DFT results

N/Al(110) with 17.8 N atoms nm⁻² adsorbed on the originally clean surface, reaction 1/2 N2(g) → N(surface), 0.90 nm² cell by RPBE//r2SCAN+rVV10 (remark: r2SCAN+rVV10 missed its lab check; a rebuilt layer, which a real surface needn't reach) -> average reaction energy from zero to this coverage -1.67 eV, coverage-averaged reaction energy, 13.3 nm⁻² → this coverage -1.80 eV
initially bare β-Si3N4(10-10), after adsorbing 4.5 HCl per nm², reaction HCl(g) → HCl(surface, split or whole), 1.32 nm² cell by RPA@PBEsol//r2SCAN+rVV10 (remark: not checked against measurements; a rebuilt layer, which a real surface needn't reach) -> average reaction energy from zero to this coverage -3.69 eV